With RPBE//r2SCAN+rVV10, we obtain for the removal of one surface atom as GeH4(g) on H-passivated Ge(110) slab, one H per top Ge atom, with 1.5 H per square nanometre adsorbed on it (lateral cell area of 1.36 nm²) (remark: not checked against measurements; a rebuilt layer, which a real surface needn't reach; an upper bound) a lowest-energy removal cost among the sites examined, any ligands taken off the surface of 0.93 eV.